First-principles data

Compound, Symmetry, Method, Volume per atom [Å³ per atom]
Sc2PdGa3, P63/mmc, PBEsol, 17
Y₂VAsO₈, No. 119, PET-OMat-S+D3(BJ) (machine-learned potential), 13
ordered Cd₀.₈Zn₀.₂Te, No. 82, HSE06, 34
Cs₂BaCd₂Te₄, No. 12, PET-OMat-S (machine-learned potential), 44
Sc2BiSbSe6, Cm, r²SCAN+D3(BJ)-ATM, 26
ordered TiSi₀.₅Ge₁.₅, No. 6, PET-OMat-S (machine-learned potential), 16
Cu₆Zn, No. 148, PET-MAD-S 1.6 (machine-learned potential), 12
Ta₂Cr₃Mn, No. 65, r2SCAN, 13